[DD-r²SCAN] β-silicon nitride, antimony substitutional on silicon, net spin 1 μB at charge 0 and 0 μB at charge -1, in a metastable form at charge -1 (remark: one charge is never the lowest (negative U)): (0/−) CTL above the VBM = 4.31 eV, (0/−) CTL below the CBM = 2.64 eV
[DD-r²SCAN] cubic yttrium oxide (space group #206), yttrium vacancy defect paired with a nitrogen substitutional on oxygen, in its lowest form at each charge (remark: its two charges lie on unlike sites or axes; not checked against measurements): (+/0) CTL above the VBM = 2.99 eV, pressure coefficient of ε(+1/0) − EV = 28 meV/GPa, rate of change with pressure of EC − ET for the (+1/0) level = 1 meV/GPa
[HSE06 hybrid DFT] zinc-blende indium phosphide, indium vacancy defect paired with an oxygen substitutional on phosphorus, in its lowest form at each charge: (−/2−) CTL above the VBM = 0.68 eV, pressure coefficient of ε(-1/-2) − EV = -32 meV/GPa, rate of change with pressure of EC − ET for the (-1/-2) level = 120 meV/GPa
[rev-vdW-DF2] vacancy of P in free-standing monolayer phosphorene (remark: depends on the cell's size; such values missed their lab check): (+/0) CTL above the VBM = -0.32 eV, (+/0) CTL below the CBM = 1.11 eV, ε(+1/0) vs. vacuum = -5.48 eV
[r2SCAN meta-GGA] alpha-alumina, interstitial carbon atom, net spin 1 μB at charge -1 and 0 μB at charge -2 (remark: this method missed its lab check): (−/2−) CTL above the VBM = 4.70 eV, (−/2−) CTL below the CBM = 2.45 eV
[r²SCAN with HSE06 band edges] diamond cubic silicon (space group #227), substitutional platinum (remark: not converged with the cell's size; spin-orbit coupling matters here, and is left out; less sure for a partly filled d or f shell): (+/0) CTL above the VBM = 0.46 eV, (+/0) CTL below the CBM = 0.68 eV, (0/−) CTL above the VBM = 0.96 eV, (0/−) CTL below the CBM = 0.18 eV; vs measured: Si (Fd-3m): defect level above the valence band = 0.32 eV (for Pt, donor), defect level below the conduction band = 0.85 eV (for Pt, donor, substitutional), defect level above the valence band = 0.42 eV (for Pt, acceptor), defect level below the conduction band = 0.243 eV (for Pt, acceptor, substitutional)
[r²SCAN+rVV10+SOC] substrate-free 1L-GaSe with one adsorbed Al atom (remark: one charge is never the lowest in HSE06 (negative U); such values missed their lab check): (+/0) CTL above the VBM = 1.86 eV, (+/0) CTL below the CBM = 0.71 eV, ε(+1/0) vs. vacuum = -4.20 eV, (0/−) CTL above the VBM = 1.96 eV, (0/−) CTL below the CBM = 0.61 eV, ε(0/-1) vs. vacuum = -4.10 eV
[DD-r²SCAN] β-gallium oxide (space group #12), oxygen divacancy, on the O site with 3 Ga neighbours at a mean 1.91 Å and the O site with 3 Ga neighbours at a mean 1.87 Å, net spin 0 μB at charge +2 and 1 μB at charge +1 (remark: one charge is never the lowest (negative U)): (2+/+) CTL above the VBM = 4.17 eV, (2+/+) CTL below the CBM = 1.37 eV
[r²SCAN with HSE06 band edges + a polaron self-interaction correction] alpha-quartz silica (space group #154), tin substitutional on silicon (remark: the host's gap may be too narrow): (+/0) CTL above the VBM = 0.91 eV, (+/0) CTL below the CBM = 6.88 eV
[HSE06 hybrid DFT] wurtzite gallium nitride, interstitial tungsten atom (remark: a lower state may be missing; spin-orbit coupling matters here, and is left out; less sure for a partly filled d or f shell; the host's gap may be too narrow; this method missed its lab check): (4+/3+) CTL above the VBM = 1.24 eV, (4+/3+) CTL below the CBM = 1.97 eV, (3+/2+) CTL above the VBM = 1.50 eV, (3+/2+) CTL below the CBM = 1.71 eV, (2+/0) CTL above the VBM = 2.76 eV, (2+/0) CTL below the CBM = 0.45 eV
[DD-RSH-CAM] 4H-silicon carbide, magnesium substitutional on carbon, on the 2a site with 4 Si neighbours at a mean 1.89 Å: (4+/3+) CTL above the VBM = 0.88 eV, (4+/3+) CTL below the CBM = 2.45 eV, (3+/2+) CTL above the VBM = 1.37 eV, (3+/2+) CTL below the CBM = 1.96 eV, (2+/0) CTL above the VBM = 1.96 eV, (2+/0) CTL below the CBM = 1.38 eV
[DD-r²SCAN] IGZO (InGaZnO4) (space group #10), interstitial nitrogen atom, with its cations ordered, in its lowest form at each charge (remark: not checked against measurements): (2+/0) CTL above the VBM = 2.37 eV, pressure coefficient of ε(+2/0) − EV = -15 meV/GPa, rate of change with pressure of EC − ET for the (+2/0) level = 38 meV/GPa
[r²SCAN+rVV10+SOC] S-site Sb in free-standing 1T-SnS2 single layer (remark: the same atoms are lower as another defect; such values missed their lab check): (2+/+) CTL above the VBM = 0.06 eV, (2+/+) CTL below the CBM = 1.90 eV, ε(+2/+1) vs. vacuum = -7.05 eV, (+/0) CTL above the VBM = 0.84 eV, (+/0) CTL below the CBM = 1.12 eV, ε(+1/0) vs. vacuum = -6.28 eV
[r²SCAN+rVV10 with HSE06 band edges] ZnTe (space group F-43m), P on Zn's site (remark: spin-orbit coupling matters here, and is left out): (+/0) CTL above the VBM = 1.10 eV, (+/0) CTL below the CBM = 1.22 eV, (2−/3−) CTL above the VBM = 2.02 eV, (2−/3−) CTL below the CBM = 0.30 eV
[dielectric-dependent range-separated hybrid r²SCAN] interstitial W inside the layer in free-standing monolayer 2H-WTe2 (remark: such values missed their lab check): (+/0) CTL above the VBM = 0.54 eV, (+/0) CTL below the CBM = 1.37 eV, ε(+1/0) vs. vacuum = -4.67 eV, (0/−) CTL above the VBM = 1.59 eV, (0/−) CTL below the CBM = 0.31 eV, ε(0/-1) vs. vacuum = -3.61 eV
[HSE06 hybrid DFT] wurtzite aluminum nitride (space group #186), nitrogen vacancy defect paired with a boron substitutional on aluminum, in its lowest form at each charge (remark: not checked against measurements): (0/−) CTL above the VBM = 4.76 eV, pressure coefficient of ε(0/-1) − EV = 36 meV/GPa, rate of change with pressure of EC − ET for the (0/-1) level = 8 meV/GPa